Simulation summary

RhH* + H* → Rh* + H2* on Rh(111); rev-vdW-DF2; Rh-H distance in the transition state (breaking bond): 2.91 Å; H-H distance in the transition state (forming bond): 1.09 Å; magnitude of the transition state's imaginary frequency (rigid slab): 551 cm-1; net Bader charge on the adsorbate in the transition state: 0.00 e; zero-point correction to the forward barrier: -0.05 eV